First-principles data

When SrSc$_{2}$TiO$_{6}$ (Pmc2$_{1}$) is calculated with DFT (PBEsol) (remark: doubtful), the mean electron effective mass is 2.52 m_e. We ran SevenNet-0 (machine-learned potential) on HfZrTiN3 (P3m1) (+2.25% biaxial strain in the (0001) plane) and found that its energy relative to the unstrained cell is 11.40 meV/atom and its mean in-plane stress, positive in tension is 7.297 GPa. We ran GW (G0W0@PBE) on α-GeS (biaxial ε$_{∥}$ = +2.4%, (100) plane) and found that its calculated band gap is 1.8 eV. In the lab, unstrained GeS (orthorhombic, Pnma) shows a band gap of 1.74 eV (4.2 K). When HfO2 (P42/nmc) (-1% uniaxial strain along [001]) is calculated with DFT (PBE), the calculated smallest direct gap is 4.604 eV. Experimentally, unstrained HfO2 (phase not stated) has a smallest direct gap of 5.9 eV. When a sheet of CoCrS2Br2 is calculated with DFT (PBEsol) (remark: doubtful), the work function is 5.5 eV. When ordered Ge$_{0.7}$Si$_{0.3}$ (R3m) is calculated with GFN1-xTB (tight binding), the shear modulus (Hill average) is 37.22 GPa, the Young's modulus (Hill average) is 95.51 GPa, the elastic constant C11 is 128.4 GPa, the elastic constant C12 is 49.17 GPa and the elastic constant C13 is 43.15 GPa. When Ta2GeSn (P3m1) is calculated with PET-MAD-S 1.6 (machine-learned potential) (remark: doubtful: the cell is unstable against strain in DFT), the elastic constant C11 is 55.74 GPa, the elastic constant C12 is 114.3 GPa, the elastic constant C13 is 81.31 GPa, the elastic constant C33 is 237.2 GPa and the elastic constant C44 is 23.30 GPa. We ran SevenNet-0 (machine-learned potential) on Hf2Zr2NbN5 (R3m) (-1.5% biaxial strain in the (0001) plane) and found that its energy relative to the unstrained cell is 4.988 meV/atom and its mean in-plane stress, positive in tension is -4.496 GPa. We ran DFT (PBE) on a nanosheet of NbS$_{2}$ and found that its density of states within about 0.2 eV of the Fermi level is 0.627 states/eV per atom. When SrAl$_{2}$HfO$_{6}$ (P4/mmm) (pressure: 6 GPa) is calculated with r2SCAN meta-GGA, the mean electron effective mass is 0.60 m_e. When Ba2TiMnO6 (P4/mmm) is calculated with DFT (PBE) (remark: not the ground state; doubtful), the density of states within about 0.2 eV of the Fermi level is 0.119 states/eV per atom and the spin polarisation near the Fermi level is 98.56 %. We ran DFT (PBE) on Mg$_{3}$Cu$_{3}$Bi$_{4}$ (P$\bar{4}$3m) and found that its density is 6.643 g/cm³, its mean distance to the nearest neighbour is 2.788 Å, its lattice constant a is 6.502 Å and its mean distance from the Bi site to its 6 nearest neighbours is 2.846 Å.